{"compound": "Fe7Ti3O15", "space_group": "P-1", "system": "gap: own, wavelength: 589, thickness: 50", "method": "r2SCAN+U with independent particles and r2SCAN+U's gap, where absorption reaches 1 per μm", "remark": "by direct transitions alone, 0.08 eV above the indirect gap", "optical absorption edge taken at α = 1 μm⁻¹ [eV]": 1.47}
{"compound": "ordered GaTe0.5S0.5", "space_group": "P3m1", "method": "r2SCAN with independent particles and HSE06's gap, where absorption reaches 1 per μm", "remark": "by direct transitions alone, 1.09 eV above the indirect gap", "optical absorption edge taken at α = 1 μm⁻¹ [eV]": 2.42}